Simulation summary

## Al8Si (301) surface in I4/mmm
RPBE results
remark: on (301), next to Al, at a higher saddle than the lowest, with the bond at 1.28 Å
transition-state energy for splitting N2 in RPBE: 1.45 eV

## BiPbLa2 (001) surface in Pmmn
RPBE results
remark: on the La side of (001), next to La and Pb, at a higher saddle than the lowest, with the bond at 2.09 Å
transition-state energy for splitting N2 in RPBE: 1.25 eV

## YB6 (111) surface in Pm-3m
RPBE results
remark: on (111), next to B and Y, at a higher saddle than the lowest, with the bond at 1.75 Å
transition-state energy for splitting N2 in RPBE: 1.97 eV

## CoCrP (11-21) surface in P-62m
RPBE results
remark: on the CrP side of (11−21), next to Co and Cr, at a higher saddle than the lowest, with the bond at 1.80 Å
transition-state energy for splitting N2 in RPBE: 1.86 eV

## NiLa2Si2 (010) surface in Cmcm
RPBE results
remark: on (010), next to La and Ni, at a higher saddle than the lowest, with the bond at 1.97 Å
transition-state energy for splitting N2 in RPBE: -0.10 eV

## ThOs2Si in Cmcm, (010) surface
RPBE results
remark: on the Th side of (010), next to Th, at a higher saddle than the lowest, with the bond at 1.19 Å
transition-state energy for splitting N2 in RPBE: 0.05 eV